Computed values

* methylated a-SiO2 (SiOCH model) with 2.8 Si-CH3 and 1.4 OH per nm², GeH4 adsorbed, 1.45 nm² surface unit cell, gas-phase pressure of 10 Pa: transition-state theory on ωB97M-V//r²SCAN+rVV10 (remark: not checked against measurements; one patch of a glass that a learned potential made; the slab may have a lower form) log10(equilibrium coverage) of the molecularly adsorbed species at 250 °C, as a fraction of sites and with reactions neglected -7.3
* wurtzite AlN (#186), N interstitial (N_i), charge +2, spin 1/2, about C1 symmetry, nucleus: Al with 4 N at 1.82 to 1.99 Å, 2.54 Å from the atom with the most spin: DD-PBE0 on HSE06 geometries (remark: the isotropic part lacks core polarization) isotropic hyperfine parameter a for ²⁷Al 32.4 MHz, ²⁷Al dipolar hyperfine coupling b (A_∥ = a_iso + 2b) 5.78 MHz